Computed values

| compound | case | method | remark | mean formation energy per adsorbate at 11.6 per nm², referenced to CH<sub>4</sub>(g), H<sub>2</sub>O(g) and H<sub>2</sub>(g) [eV] |
|---|---|---|---|---|
| an adlayer of CH3O on Ir(111) | 1.03 nm² cell | optB88-vdW//rev-vdW-DF2 | a forced packing, past saturation | 1.74 |